Simulation summary

At the HISS level, As₂Cu₃KRb₂ in R-3m shows a hole effective mass (harmonic mean over directions) of 0.972 m₀, an arithmetic mean of the Voigt and Reuss shear moduli of 7.47 GPa, an isotropic Young's modulus in the Voigt–Reuss–Hill (VRH) scheme of 20.23 GPa, an elastic tensor component C11 of 37.03 GPa, an elastic tensor component C12 of 11.20 GPa and an elastic tensor component C13 of 17.53 GPa.
At the r2SCAN+D3(BJ)-ATM level, Rb3ScAl2Sb3H3 in R3 (remark: doubtful) shows a hole effective mass (harmonic mean over directions) of 1.119 m₀.
At the DFT (PBEsol) level, MnNi₂O₆ in P-31m shows a hole effective mass (harmonic mean over directions) of 3.173 m₀ and a maximum site-projected spin moment of 2.790 μB.
According to r2SCAN meta-GGA, AgRbSe in P4/nmm (remark: doubtful) has a hole effective mass (harmonic mean over directions) of 0.818 m₀.
According to r2SCAN+rVV10, MoW3O12 in P4 (remark: doubtful) has a hole effective mass (harmonic mean over directions) of 1.588 m₀.
At the optB88-vdW level, Hf₂S₂Se₄Zr in P-3m1 (remark: doubtful: the gap is so narrow that the bands may be inverted) shows a hole effective mass (harmonic mean over directions) of 0.264 m₀.
At the r2SCAN meta-GGA level, AgS₂Y in P2₁2₁2₁ shows a hole effective mass (harmonic mean over directions) of 0.744 m₀.
According to rev-vdW-DF2, K2NaInBr4 in P2/m (remark: doubtful) has a hole effective mass (harmonic mean over directions) of 1.200 m₀.
According to r2SCAN+D3(BJ), magnesium gallium selenide (MgGa₂Se₄) in R-3m has a hole effective mass (harmonic mean over directions) of 0.700 m₀.
According to MGGAC, MnO₆Pd₂ in P-31m has a hole effective mass (harmonic mean over directions) of 3.009 m₀ and a maximum site-projected spin moment of 2.885 μB.
At the r2SCAN meta-GGA level, AsMg₂O₆Sb in R-3 shows a hole effective mass (harmonic mean over directions) of 1.206 m₀.
At the mBEEF level, F₅K₂P in I4mm (remark: doubtful) shows a hole effective mass (harmonic mean over directions) of 5.224 m₀.